Computed values

* Mo (molybdenum) (Im-3m), freestanding 0.63-nm-thick (100)-oriented thin film, [001] transport, 4 ML slab, 300 K: PBEsol + non-self-consistent spin-orbit coupling on rescaled r2SCAN geometries (remark: not checked against measurements; functionals differ widely on its moments) width-normalized ballistic conductance at ΔE<sub>F</sub> = -0.2 eV 10.0 G₀/nm, width-normalized ballistic conductance at ΔE<sub>F</sub> = -0.1 eV 12.2 G₀/nm, width-normalized ballistic conductance at ΔE<sub>F</sub> = +0.1 eV 9.05 G₀/nm, width-normalized ballistic conductance at ΔE<sub>F</sub> = +0.2 eV 8.27 G₀/nm
* CoAl (cobalt aluminide) (Pm-3m), freestanding 1.8-nm-thick (110)-oriented thin film, [1-10] transport, 9 ML slab, 300 K: PBEsol (remark: not checked against measurements) width-normalized ballistic conductance at ΔE<sub>F</sub> = -0.2 eV 10.8 G₀/nm, width-normalized ballistic conductance at ΔE<sub>F</sub> = -0.1 eV 9.01 G₀/nm, width-normalized ballistic conductance at ΔE<sub>F</sub> = +0.1 eV 9.69 G₀/nm, width-normalized ballistic conductance at ΔE<sub>F</sub> = +0.2 eV 12.8 G₀/nm
* MoSi<sub>2</sub> (molybdenum disilicide) (I4/mmm), freestanding 1.17-nm-thick (001)-oriented thin film, 9 atomic planes, both sides ending in Si 1.29 Å above the adjacent Mo plane as cut, ordered H overlayer adsorbed on the upper side at 9.7 atoms nm⁻², current in the [010] direction at 300 K: PBEsol on rescaled r2SCAN geometries (remark: not checked against measurements) width-normalized ballistic conductance at ΔE<sub>F</sub> = -0.2 eV 5.44 G₀/nm, width-normalized ballistic conductance at ΔE<sub>F</sub> = -0.1 eV 5.43 G₀/nm, width-normalized ballistic conductance at ΔE<sub>F</sub> = +0.1 eV 5.76 G₀/nm, width-normalized ballistic conductance at ΔE<sub>F</sub> = +0.2 eV 5.57 G₀/nm
* Cu (copper) (Fm-3m), freestanding 0.72-nm-thick (100)-oriented thin film, 4-atomic-layer slab, ordered F adsorption on the top side at a coverage of 7.8 × 10¹⁴ atoms/cm², conduction along [011] at 300 K: RPBE on rescaled r2SCAN geometries (remark: not checked against measurements) width-normalized ballistic conductance 5.58 G₀/nm, ballistic electrical conductance divided by cross-section area 0.589 ×10¹⁵ S/m², ratio of ballistic conductance per cross-sectional area to that of the bulk 0.526, conductivity relative to bulk at the same constant relaxation time 0.368, ballistic conductance relative to the clean film along the same crystal direction 0.522
* MoP (molybdenum phosphide) (P-6m2), freestanding 1.11-nm-thick (0001)-oriented thin film, thickness 7 atomic layers, two Mo-terminated surfaces, plus an ordered top-side H adlayer, areal density 5.5 at./nm², T = 300 K, I ∥ [11-20]: r2SCAN (remark: not checked against measurements) width-normalized ballistic conductance at ΔE<sub>F</sub> = -0.2 eV 8.88 G₀/nm, width-normalized ballistic conductance at ΔE<sub>F</sub> = -0.1 eV 8.34 G₀/nm, width-normalized ballistic conductance at ΔE<sub>F</sub> = +0.1 eV 7.59 G₀/nm, width-normalized ballistic conductance at ΔE<sub>F</sub> = +0.2 eV 7.22 G₀/nm
* Ag (elemental silver) (Fm-3m), freestanding 1.74-nm-thick (110)-oriented thin film, [001] transport, 12 ML slab, 300 K: RPBE on rescaled r2SCAN geometries (remark: not checked against measurements) width-normalized ballistic conductance 16.9 G₀/nm, ballistic electrical conductance divided by cross-section area 0.732 ×10¹⁵ S/m², ratio of ballistic conductance per cross-sectional area to that of the bulk 0.890, conductivity relative to bulk at the same constant relaxation time 0.730
* Pd<sub>2</sub>Si (palladium silicide) (P-62m), freestanding 0.65-nm-thick (11-20)-oriented thin film, 10 atomic planes, asymmetric terminations, upper surface ending in Pd and cut 0.44 Å above the next Pd plane, 300 K, current parallel to [0001]: PBEsol on rescaled r2SCAN geometries (remark: not checked against measurements) width-normalized ballistic conductance at ΔE<sub>F</sub> = -0.2 eV 5.20 G₀/nm, width-normalized ballistic conductance at ΔE<sub>F</sub> = -0.1 eV 5.23 G₀/nm, width-normalized ballistic conductance at ΔE<sub>F</sub> = +0.1 eV 4.21 G₀/nm, width-normalized ballistic conductance at ΔE<sub>F</sub> = +0.2 eV 3.85 G₀/nm
* TaN (P-6m2), free-standing 0.72 nm thick (0001) film, 5 atomic layers, both faces Ta-terminated, with 6.7 O atoms/nm² adsorbed in an ordered layer on the top face, 300 K, current along [1-100]: r2SCAN (remark: not checked against measurements; a slightly lower magnetic state may exist) width-normalized ballistic conductance at ΔE<sub>F</sub> = -0.2 eV 7.97 G₀/nm, width-normalized ballistic conductance at ΔE<sub>F</sub> = -0.1 eV 8.00 G₀/nm, width-normalized ballistic conductance at ΔE<sub>F</sub> = +0.1 eV 6.39 G₀/nm, width-normalized ballistic conductance at ΔE<sub>F</sub> = +0.2 eV 5.38 G₀/nm
* TiN (Fm-3m), free-standing 1.8 nm thick (110) film, 12 atomic layers, 300 K, current along [001]: RPBE on rescaled r2SCAN geometries (remark: not checked against measurements; functionals differ widely on its moments) width-normalized ballistic conductance 23.3 G₀/nm, ballistic electrical conductance divided by cross-section area 0.996 ×10¹⁵ S/m², ratio of ballistic conductance per cross-sectional area to that of the bulk 0.906, conductivity relative to bulk at the same constant relaxation time 0.742
* RuAl (Pm-3m), free-standing 1.9 nm thick (110) film, 9 atomic layers, with 7.9 F atoms/nm² adsorbed in an ordered layer on the top face, 300 K, current along [1-10]: RPBE on rescaled r2SCAN geometries (remark: not checked against measurements) width-normalized ballistic conductance at ΔE<sub>F</sub> = -0.2 eV 22.3 G₀/nm, width-normalized ballistic conductance at ΔE<sub>F</sub> = -0.1 eV 20.9 G₀/nm, width-normalized ballistic conductance at ΔE<sub>F</sub> = +0.1 eV 17.8 G₀/nm, width-normalized ballistic conductance at ΔE<sub>F</sub> = +0.2 eV 15.3 G₀/nm
* RhAl (Pm-3m), free-standing 1.12 nm thick (111) film, 13 atomic layers, both faces Al-terminated, 300 K, current along [10-1]: r2SCAN (remark: not checked against measurements) width-normalized ballistic conductance at ΔE<sub>F</sub> = -0.2 eV 8.58 G₀/nm, width-normalized ballistic conductance at ΔE<sub>F</sub> = -0.1 eV 8.47 G₀/nm, width-normalized ballistic conductance at ΔE<sub>F</sub> = +0.1 eV 7.81 G₀/nm, width-normalized ballistic conductance at ΔE<sub>F</sub> = +0.2 eV 5.86 G₀/nm
* CuAl<sub>2</sub> (copper dialuminide) (I4/mcm), freestanding 1.98-nm-thick (110)-oriented thin film, 19-atomic-layer slab, both surfaces Al-terminated, unrelaxed spacing of 0.77 Å to the subsurface Cu layer, T = 300 K, transport along [1-1-1]: RPBE on rescaled r2SCAN geometries (remark: not checked against measurements) width-normalized ballistic conductance at ΔE<sub>F</sub> = -0.2 eV 22.9 G₀/nm, width-normalized ballistic conductance at ΔE<sub>F</sub> = -0.1 eV 22.7 G₀/nm, width-normalized ballistic conductance at ΔE<sub>F</sub> = +0.1 eV 22.9 G₀/nm, width-normalized ballistic conductance at ΔE<sub>F</sub> = +0.2 eV 21.9 G₀/nm
* Ir (iridium) (Fm-3m), freestanding 1.16-nm-thick (100)-oriented thin film, 6-atomic-layer slab, ordered N adsorption on the top side at a coverage of 6.7 × 10¹⁴ atoms/cm², conduction along [001] at 300 K: RPBE on rescaled r2SCAN geometries (remark: not checked against measurements) width-normalized ballistic conductance at ΔE<sub>F</sub> = -0.2 eV 19.8 G₀/nm, width-normalized ballistic conductance at ΔE<sub>F</sub> = -0.1 eV 18.4 G₀/nm, width-normalized ballistic conductance at ΔE<sub>F</sub> = +0.1 eV 20.6 G₀/nm, width-normalized ballistic conductance at ΔE<sub>F</sub> = +0.2 eV 21.3 G₀/nm
* Co (cobalt) (Fm-3m), freestanding 0.4-nm-thick (111)-oriented thin film, [1-21] transport, 2 ML slab, 300 K: RPBE on rescaled PBEsol geometries (remark: not checked against measurements) width-normalized ballistic conductance at ΔE<sub>F</sub> = -0.2 eV 6.40 G₀/nm, width-normalized ballistic conductance at ΔE<sub>F</sub> = -0.1 eV 6.75 G₀/nm, width-normalized ballistic conductance at ΔE<sub>F</sub> = +0.1 eV 6.05 G₀/nm, width-normalized ballistic conductance at ΔE<sub>F</sub> = +0.2 eV 5.79 G₀/nm
* Ir-Al compound IrAl (Pm-3m), freestanding 0.64-nm-thick (110)-oriented thin film, 3-atomic-layer slab, ordered F adsorption on the top side at a coverage of 7.9 × 10¹⁴ atoms/cm², conduction along [001] at 300 K: PBEsol on rescaled r2SCAN geometries (remark: not checked against measurements) width-normalized ballistic conductance at ΔE<sub>F</sub> = -0.2 eV 7.06 G₀/nm, width-normalized ballistic conductance at ΔE<sub>F</sub> = -0.1 eV 7.39 G₀/nm, width-normalized ballistic conductance at ΔE<sub>F</sub> = +0.1 eV 6.54 G₀/nm, width-normalized ballistic conductance at ΔE<sub>F</sub> = +0.2 eV 6.34 G₀/nm
* Ru (ruthenium metal) (P6<sub>3</sub>/mmc), freestanding 0.85-nm-thick (0001)-oriented thin film, [1-100] transport, 4 ML slab, 300 K: PBEsol + non-self-consistent spin-orbit coupling on rescaled r2SCAN geometries (remark: not checked against measurements) width-normalized ballistic conductance at ΔE<sub>F</sub> = -0.2 eV 20.0 G₀/nm, width-normalized ballistic conductance at ΔE<sub>F</sub> = -0.1 eV 19.5 G₀/nm, width-normalized ballistic conductance at ΔE<sub>F</sub> = +0.1 eV 19.9 G₀/nm, width-normalized ballistic conductance at ΔE<sub>F</sub> = +0.2 eV 17.4 G₀/nm
* CoSi<sub>2</sub> (cobalt disilicide) (Fm-3m), freestanding 1.84-nm-thick (111)-oriented thin film, 18-atomic-layer slab, both surfaces Si-terminated, unrelaxed spacing of 0.77 Å to the subsurface Co layer, T = 300 K, transport along [1-21]: PBEsol on rescaled r2SCAN geometries (remark: not checked against measurements) width-normalized ballistic conductance 19.3 G₀/nm, ballistic electrical conductance divided by cross-section area 0.811 ×10¹⁵ S/m², ratio of ballistic conductance per cross-sectional area to that of the bulk 0.990, conductivity relative to bulk at the same constant relaxation time 0.752
* WSi<sub>2</sub> (tungsten disilicide) (I4/mmm), freestanding 2.97-nm-thick (101)-oriented thin film, 30-atomic-layer slab, both surfaces Si-terminated, unrelaxed spacing of 0.99 Å to the subsurface W layer, T = 300 K, transport along [010]: r2SCAN (remark: not checked against measurements) width-normalized ballistic conductance at ΔE<sub>F</sub> = -0.2 eV 13.8 G₀/nm, width-normalized ballistic conductance at ΔE<sub>F</sub> = -0.1 eV 11.8 G₀/nm, width-normalized ballistic conductance at ΔE<sub>F</sub> = +0.1 eV 8.93 G₀/nm, width-normalized ballistic conductance at ΔE<sub>F</sub> = +0.2 eV 7.65 G₀/nm
* TaAs (tantalum arsenide) (I4<sub>1</sub>md), freestanding 0.45-nm-thick (112)-oriented thin film, 4 atomic layers thick, inequivalent surfaces, Ta termination on top, current in the [1-10] direction at 300 K: RPBE on rescaled r2SCAN geometries (remark: not checked against measurements) width-normalized ballistic conductance at ΔE<sub>F</sub> = -0.2 eV 2.65 G₀/nm, width-normalized ballistic conductance at ΔE<sub>F</sub> = -0.1 eV 1.13 G₀/nm, width-normalized ballistic conductance at ΔE<sub>F</sub> = +0.1 eV 0.858 G₀/nm, width-normalized ballistic conductance at ΔE<sub>F</sub> = +0.2 eV 1.78 G₀/nm
* Al3Sc (Pm-3m), free-standing 0.43 nm thick (110) film, 3 atomic layers, both faces Al-terminated, 300 K, current along [1-10]: PBEsol on rescaled r2SCAN geometries (remark: not checked against measurements; functionals differ widely on its moments) width-normalized ballistic conductance 3.41 G₀/nm, ballistic electrical conductance divided by cross-section area 0.611 ×10¹⁵ S/m², ratio of ballistic conductance per cross-sectional area to that of the bulk 1.06, conductivity relative to bulk at the same constant relaxation time 0.846
* NiAl (nickel monoaluminide) (Pm-3m), freestanding 0.41-nm-thick (111)-oriented thin film, conduction along [10-1] at 300 K, 5 layers of atoms, each face ending in aluminum: r2SCAN (remark: not checked against measurements) width-normalized ballistic conductance at ΔE<sub>F</sub> = -0.2 eV 6.23 G₀/nm, width-normalized ballistic conductance at ΔE<sub>F</sub> = -0.1 eV 5.63 G₀/nm, width-normalized ballistic conductance at ΔE<sub>F</sub> = +0.1 eV 4.12 G₀/nm, width-normalized ballistic conductance at ΔE<sub>F</sub> = +0.2 eV 3.29 G₀/nm
* TiSi<sub>2</sub> (titanium disilicide) (Fddd), freestanding 1.7-nm-thick (001)-oriented thin film, axes chosen so that a < b < c, 8-atomic-layer slab, ordered hydrogen overlayer on the upper surface, coverage 5.1 atoms nm⁻², 300 K, current in the [100] direction: PBEsol on rescaled r2SCAN geometries (remark: not checked against measurements) width-normalized ballistic conductance 10.4 G₀/nm, ballistic electrical conductance divided by cross-section area 0.473 ×10¹⁵ S/m², ratio of ballistic conductance per cross-sectional area to that of the bulk 0.704, conductivity relative to bulk at the same constant relaxation time 0.504, ballistic conductance relative to the clean film along the same crystal direction 0.916
* TiAl (titanium aluminide) (P4/mmm), freestanding 0.92-nm-thick (111)-oriented thin film, 4 atomic monolayers, 300 K, J ∥ [11-2], 4-atom cell indexing: r2SCAN (remark: not checked against measurements; magnetic here, unlike the bulk, perhaps spuriously; functionals differ widely on its moments) width-normalized ballistic conductance at ΔE<sub>F</sub> = -0.2 eV 5.94 G₀/nm, width-normalized ballistic conductance at ΔE<sub>F</sub> = -0.1 eV 6.27 G₀/nm, width-normalized ballistic conductance at ΔE<sub>F</sub> = +0.1 eV 6.57 G₀/nm, width-normalized ballistic conductance at ΔE<sub>F</sub> = +0.2 eV 6.18 G₀/nm
* Nb (niobium metal) (Im-3m), freestanding 0.48-nm-thick (111)-oriented thin film, [1-21] transport, 5 ML slab, 300 K: PBEsol on rescaled r2SCAN geometries (remark: not checked against measurements) width-normalized ballistic conductance at ΔE<sub>F</sub> = -0.2 eV 4.15 G₀/nm, width-normalized ballistic conductance at ΔE<sub>F</sub> = -0.1 eV 3.95 G₀/nm, width-normalized ballistic conductance at ΔE<sub>F</sub> = +0.1 eV 4.13 G₀/nm, width-normalized ballistic conductance at ΔE<sub>F</sub> = +0.2 eV 4.49 G₀/nm